Simulation summary

When CaV2As2 in P-3m1, trigonal (biaxial ε_∥ = +1.5%, (0001) plane) is calculated with LDA, the electronic DOS in a window of about ±0.2 eV centered on the Fermi energy is 0.478 states/eV per atom, the E_strained − E_unstrained is 5.378 meV per atom and the avg. in-plane stress (+ = tension) is 3.012 GPa.
We ran PBEsol on AuAlS2 in R3m, rhombohedral and found that its electronic DOS in a window of about ±0.2 eV centered on the Fermi energy is 0.147 states/eV per atom.
When MgAlCH in P4/mmm, tetragonal (+0.75% uniaxial deformation along [110]) is calculated with PBEsol, the electronic DOS in a window of about ±0.2 eV centered on the Fermi energy is 0.112 states/eV per atom, the E_strained − E_unstrained is 0.243 meV per atom and the uniaxial stress σ (positive in tension) is 1.083 GPa.
We ran PBEsol on La3Ge7 in Cmmm and found that its electronic DOS in a window of about ±0.2 eV centered on the Fermi energy is 0.500 states/eV per atom.